DFT results

M-type LuTaO₄ [C2/c], ε = -1.5% along [001], all other strain components zero by optPBE-vdW => strain energy 3.189 meV per atom, uniaxial stress (tension positive) -5.168 GPa
Cd3ZnO4 [P-43m], -0.5% biaxial strain in the (110) plane by PBEsol => strain energy 0.281 meV per atom, half-trace of the in-plane stress tensor (compression negative) -0.603 GPa
Hf2S [P63/mmc], -1.5% biaxial strain in the (0001) plane by PBEsol => strain energy 6.393 meV per atom, half-trace of the in-plane stress tensor (compression negative) -3.482 GPa
Cd5HgSe4Te2 [P3m1], +4.5% uniaxial strain along [11-20] by LDA => strain energy 6.882 meV per atom, uniaxial stress (tension positive) 1.739 GPa
In₃GaSe₂S₂ [R3m], +3% uniaxial strain parallel to [112̄0] by PET-OMat-S+D3(BJ) (machine-learned potential) => strain energy 4.305 meV per atom, uniaxial stress (tension positive) 1.726 GPa
orthorhombic GeS [Pnma], +4.5% [010]/[100] shear strain by rVV10 => strain energy 2.212 meV per atom, shear stress 0.723 GPa
CsSnGaF6 [P1], -3.6% uniaxial strain along [001] by PBEsol => strain energy 1.036 meV per atom, uniaxial stress (tension positive) -0.488 GPa
Sc₃In₃Ga₂N₈ [P2/m], ε_biax = +1.2% in the (010) plane by PBEsol => strain energy 3.971 meV per atom, half-trace of the in-plane stress tensor (compression negative) 4.623 GPa
rhombohedral LaGaO3 [R-3c], +2.4% uniaxial strain along [1-100] by r2SCAN => strain energy 4.984 meV per atom, uniaxial stress (tension positive) 5.631 GPa
Ba₂NF [R3̄m], ε_biax = +0.8% in the (0001) plane by BLYP => strain energy 1.018 meV per atom, half-trace of the in-plane stress tensor (compression negative) 0.823 GPa
GeSi2 [I41/amd], +1.6% biaxial strain in the (001) plane by Tersoff (force field) => strain energy 4.841 meV per atom, half-trace of the in-plane stress tensor (compression negative) 2.293 GPa
In₆NP₄As [R3], ε_biax = -1% in the (0001) plane by SevenNet-l3i5+D3(BJ) (machine-learned potential) => strain energy 1.701 meV per atom, half-trace of the in-plane stress tensor (compression negative) -1.154 GPa